{"compound": "amorphous Si3N4 with 4.3 NH2 and 4.3 NH per nm²", "system": "reaction N-H* + HfCl4 → N-HfCl3* + HCl at a full inhibitor layer of benzenethiol (bound by PhSH + NH2* → C6H5S* + NH3; 3.4 per nm²), 1.16 nm² cell", "method": "HSE06-D3(BJ)//r2SCAN+rVV10", "remark": "not checked against measurements; its edge-sharing tetrahedra may be unusually reactive; one patch of a glass that a learned potential made; the slab has a lower form", "transition-state energy (relative to the separated reactants) [eV]": 1.15, "activation barrier (from the adsorbed state) [eV]": 1.72, "shift of the transition-state energy by the inhibitor (inhibited less uninhibited surface, each at its best site) [eV]": 2.65, "reaction energy (from the separated reactants to the adsorbed products) [eV]": 1.13, "reaction energy (from the separated reactants to the separated products) [eV]": 1.35}
{"compound": "complex formation equilibrium NH3 + [TiO(H2O)5]²⁺ ⇌ [TiO(NH3)(H2O)4]²⁺ + H2O in aqueous medium", "method": "r2SCAN-D4/SMD//B3LYP-D4 with 12 explicit outer waters", "remark": "not checked against measurements, and ωB97M-V/SMD's mean absolute error on binding constants is 1.8 log units", "log10 of the equilibrium constant at 25 °C": 6.2}
{"compound": "bare W(110) slab", "system": "full inhibitor layer of trimethylamine (bound by NMe3 → C3H8N* + ½ H2), 3.4 molecules per nm² in a 1.48 nm² surface cell", "method": "RPBE//r2SCAN+rVV10", "remark": "r2SCAN+rVV10 missed its lab check on layers' densities and losses; its electronic state is in doubt", "mean reaction energy per molecule [eV]": 0.39, "reaction energy of putting back the most weakly held molecule [eV]": 1.03}
{"compound": "reaction CH2NCH* → CH2N* + CH* on Mo/Si-terminated tetragonal MoSi2(110)", "method": "harmonic transition-state theory on rev-vdW-DF2", "remark": "this method missed its lab check on barriers", "log10 of the forward rate constant in s⁻¹ (200 °C)": 4.2, "log10 of the forward rate constant in s⁻¹ (300 °C)": 5.9, "log10 of the forward rate constant in s⁻¹ (400 °C)": 7.0, "log10 of the backward rate constant in s⁻¹ (300 °C, per site at unit coverages)": -6.0}
{"compound": "Mg2Ir5ZnB2", "space_group": "P4/mbm", "system": "structure optimized with r2SCAN", "method": "r²SCAN", "mean Fermi velocity [×10⁵ m/s]": 7.40}
{"compound": "otherwise hydrogen-covered Si0.5Ge0.5(001)-(2×1) surface, epitaxially strained to the Si lattice parameter (−2.0%)", "system": "reaction Si2H6(g) → SiH3* + SiH3* (dissociative adsorption) at the two atoms of one dimer (bare Ge and bare Ge), 2.36 nm² slab cell", "method": "HSE06-D3(BJ)//r2SCAN+rVV10 with a ωB97M-V cluster correction", "remark": "r2SCAN+rVV10 missed its lab check on barriers; one random arrangement of the alloy", "activation barrier (from the adsorbed state) [eV]": 0.44, "transition-state energy (relative to the separated reactants) [eV]": -0.14, "reverse barrier [eV]": 2.18, "overall barrier (largest rise from any state to a later one) [eV]": 0.44}
{"compound": "gas-phase ion-pair formation e⁻ + HfCpF3 → HfCpF2⁺ + F⁻ + e⁻", "method": "ωB97M-V//ωB97X-D3(BJ)", "remark": "not checked against measurements", "thermochemical threshold energy at 0 K [eV]": 10.11}
{"compound": "gas-phase dissociation Si(tBu)F3 → SiF3 + tBu", "method": "ωB97M-V//ωB97X-D3(BJ)", "remark": "not checked against measurements", "bond dissociation energy at 0 K [eV]": 3.99}